Computed values

C2 Ta2 V1 W1 [P3m1, trigonal] was studied in revPBE, where its heat of formation equals -0.47 eV per atom.
Within DFT (PBEsol), N2 Ta1 Ti1 [P-3m1, trigonal] is found to have a resistivity ρ at 300 K of 23.2 μΩ-cm.
MgCu2-type ZrW2 ((110) biaxial strain, ε∥ = +1%, ε⊥ = 0) was studied in DFT (PBE), where its N(E) within ~0.2 eV of EF equals 0.466 states/eV per atom.
As measured, unstrained Si (phase not stated) has a smallest direct gap of 3.4 eV (4 K). Within GW (G₀W₀@PBE), hexagonal diamond Si (uniaxially strained by +1.5% along [11-20]) is found to have a calculated smallest valence-to-conduction band gap at the same k-point of 1.452 eV.
Al2 Ga1 P2 Sb1 [Cm, monoclinic] (same cell size and shape as GaAl2P2As) was studied in PBEsol+D3, where its calculated band-gap energy equals 0.48 eV.
Cd1 S2 Zn1 [P-4m2, tetragonal] (-1.2% equibiaxial strain in (001)) was studied in PBE+D3(BJ), where its E(ε) − E(0) equals 1.284 meV/atom and its half-trace of the in-plane stress tensor (compression negative) equals -0.725 GPa.
Al1 In1 [P4/mmm, tetragonal] was studied in r2SCAN meta-GGA, where its N(E) within ~0.4 eV of EF equals 0.413 states/eV per atom.
Within r2SCAN meta-GGA, Os2 Si2 Y1 [I4/mmm, tetragonal] is found to have a ρ0λ along c of 9.346 10⁻¹⁶ Ω m².
cubic NiAs2 was studied in DFT (PBEsol) (remark: without LO-TO splitting), where its highest-frequency Γ mode without LO–TO splitting equals 281 1/cm.
In experiments on BN (cubic, F-43m), the hole mobility is 500 cm²/(V s) (5e+18 carriers per cm³, Hall mobility, p-type). In experiments on BN (zincblende, F-43m), the electron mobility is 200 cm²/(V s) (n-type, highest achieved, donor density 6e16 cm-3). Within PBEsol on HSE06 bands + spin-orbit coupling, w-BN [P6_3mc, hexagonal] (-0.8% equibiaxial strain in (11-20)) is found to have an isotropic average of the electron mobility at T = 300 K of 2993 cm2/V·s, a mean electron mobility in the plane of strain at 300 K of 3189 cm2/V·s, a 300 K electron mobility, perpendicular to the plane of strain of 2601 cm2/V·s, a hole mobility μh at 300 K (averaged over directions) of 752.9 cm2/V·s, a mean mobility of holes parallel to the strained plane at 300 K of 858.0 cm2/V·s and a μp normal to the strained plane at 300 K of 542.7 cm2/V·s.
Within DFT-LDA, beta-Sn [I4_1/amd, tetragonal] (-2.4% equibiaxial strain in (001)) is found to have a N(E) within ~0.2 eV of EF of 0.444 states/eV per atom and an average electron speed at the Fermi level of 12.90 10⁵ m/s.
Within MS2, β-CoAl is found to have a volume of 11.3 Å3/atom.